- hydrogenated amorphous silicon carbide (a-SiC:H, 42 at.% H, Si40C44H60 cell), reaction Si-CH3 + H2S → Si-SH + CH4 of one molecule with one Si-CH3 bond, at one typical 1.86 Å bond of the attacked SiC4 unit, leaving-group C attached to 3 H and 1 Si, its other bonds at 107°, 113° and 114° to this one: r2SCAN on r2SCAN+rVV10 geometries (remark: the same calculation in r2SCAN+rVV10 missed its lab check on reaction energies; the glass is a bond-switching model) reaction energy (from the free gas and the empty glass, with the by-product removed to the gas, negative if favourable) -0.82 eV
- reaction Ir(EtCp)(cod)* + O* → Ir(EtCp)* + cyclo[CH(O)CH2CH2CHCHCH2CH2CH]* on Ir(100), cod: 1,5-cyclooctadiene: rev-vdW-DF2 (remark: this method puts whole depositions too far uphill) reaction energy (each species adsorbed separately) -2.94 eV
- reaction Ni(CH2CHCH)(Cp)* → Ni(Cp)* + CH2CHCH* on Al-terminated NiAl(100): r2SCAN+rVV10//rev-vdW-DF2 (remark: this method puts whole depositions too far uphill) reaction energy (each species adsorbed separately) -0.88 eV
- the reaction HCOOH* → COOH* + H* on Ru(0001) precovered with 5.9 O per nm², 1.02 nm² cell: RPBE//rev-vdW-DF2 (remark: not checked against measurements) reaction energy (each species adsorbed separately) 0.20 eV
- fluorinated (111)-oriented slab of bixbyite In2O3 with 3.4 × 10¹⁴ fluorine atoms per cm², ligand transfer F* + AlCl(CH3)2 → CH3* + AlFCl(CH3), which hands CH3 to a top In atom (originally bonded to 3 O and 3 F; already with 2 CH3 in place of as many F; already 2.7 Å from its original site), periodic surface cell, 1.78 nm² in area: r2SCAN+rVV10 (remark: not checked against measurements; other bonds change too) reaction energy (from the separated reactants to the separated products) -0.05 eV, reaction energy (from the separated reactants to the adsorbed products, before desorption) -2.24 eV, desorption energy of the gaseous product 2.18 eV
- surface step Hf(CH3O)* + H* → Hf* + CH3OH* on a HfN(100) surface terminated by both Hf and N: optB88-vdW//rev-vdW-DF2 (remark: this method puts whole depositions too far uphill) reaction energy (each species adsorbed separately) 2.33 eV
- a-SiO2 with a surface Si-CH3 concentration of 4.1 × 10¹⁴ cm⁻², etch step (*O)2Si(CH3)2 + HF(g) + NH3(g) → (*O)SiF(CH3)2 + *OH + NH3(g) (HF breaking the Si-O back bond, with NH3 as the proton's relay), at the Si atom initially bonded to two O (1.64, 1.65 Å) and two C (1.84, 1.85 Å), 1.64 Å bond cleaved, 1.45 nm² surface cell: rev-vdW-DF2//r2SCAN+rVV10 (remark: not checked against measurements; may include the release of crowding strain; one patch of a glass that a learned potential made; one site of one small amorphous model) reaction energy (from the separated reactants to the separated products) -0.42 eV, reaction energy (from the separated reactants to the adsorbed products, before desorption) -1.07 eV
- Si40O40N18C10H14 model of amorphous SiOCN with 11 at.% hydrogen, reaction Si-O + CH3OH → Si-OCH3 + H-O of one molecule with one Si-O bond, one typical bond, r = 1.64 Å, θ(Si–O–Si) = 120°, nearest neighbors of attacked Si: 2 O and 2 C, of leaving O: 2 Si: r2SCAN on r2SCAN+rVV10 geometries (remark: the same calculation in r2SCAN+rVV10 missed its lab check on reaction energies; the glass is a bond-switching model; other bonds change too; the attacked bond doesn't fully break) reaction energy (from the free gas and the empty glass, negative if favourable) 1.89 eV
- Ni(N,N,N',N'-tetramethylethylenediamine)(CH3)Cl* + H* → Ni(N,N,N',N'-tetramethylethylenediamine)Cl* + CH4* on Ni(111), tmeda: tetramethylethylenediamine: optB88-vdW//rev-vdW-DF2 (remark: this method puts whole depositions too far uphill) reaction energy (each species adsorbed separately) -0.96 eV
- decomposition of adsorbed SiH2I2 to adsorbed SiH2I and adsorbed I on silicon-terminated tetragonal MoSi2(112) with 5.6 preadsorbed iodine atoms per square nanometer, slab area 1.24 × 10⁻¹⁴ cm² per cell: rev-vdW-DF2 (remark: not checked against measurements; the surface itself rearranges; the layer rearranges into a higher form than its reference, and a lower one may exist; an adsorbed state may be short-lived; the search may have missed a lower arrangement of the layer) reaction energy (each species adsorbed separately) 0.43 eV
- HCOOH(ads) → CHOH(ads) + O(ads) on acetylacetonate-covered Rh(211) (1.7 ligands/nm²), 1.78 nm² cell, acac: acetylacetonate: r2SCAN+rVV10//rev-vdW-DF2 (remark: not checked against measurements; the slab's lower magnetic state isn't used) reaction energy (each species adsorbed separately) -0.25 eV
- reaction Ti(N(CH3)2)2Cl2* → Ti(N(CH3)2)2Cl* + Cl* on Si/Ti-terminated C54-TiSi2(131) (axes a < b < c): optB88-vdW//rev-vdW-DF2 (remark: this method puts whole depositions too far uphill) reaction energy (each species adsorbed separately) -0.98 eV
- Si22C22O33H66 model of organosilicate glass (SiCOH) with a methyl-to-silicon ratio of 1, reaction Si-O + CH3OH → Si-OCH3 + H-O of one molecule with one Si-O bond, one typical bond, r = 1.63 Å, θ(Si–O–Si) = 130°, nearest neighbors of attacked Si: 3 O and 1 C, of leaving O: 2 Si: r2SCAN+rVV10 (remark: this method missed its lab check on reaction energies; the glass is a bond-switching model) reaction energy (from the free gas and the empty glass, negative if favourable) 0.04 eV
- reaction Ni(CH2CHCH)(Cp)* → Ni(Cp)* + CH2CHCH* on Al-terminated Ni2Al3(10-11): optB88-vdW//rev-vdW-DF2 (remark: this method puts whole depositions too far uphill) reaction energy (each species adsorbed separately) -0.98 eV
- CH3CH2I* → CH3CHI* + H* on Pt(111): rev-vdW-DF2 (remark: not checked against measurements) reaction energy (each species adsorbed separately) -0.26 eV
- amorphous-phase TiO2, reaction Ti-O + H2S → Ti-SH + H-O of one molecule with one Ti-O bond, at a typical 2.17 Å bond making Ti–O–Ti angles of 102° and 112°, target Ti bonded to 6 O, leaving O to 3 Ti: rev-vdW-DF2 on r2SCAN+rVV10 geometries (remark: the same calculation in r2SCAN+rVV10 missed its lab check on reaction energies; a learned potential made the glass; other bonds change too; the search is unsure in glasses with a metal; the attacked bond doesn't fully break; includes a lasting rearrangement of the glass) reaction energy (from the free gas and the empty glass, negative if favourable) 2.25 eV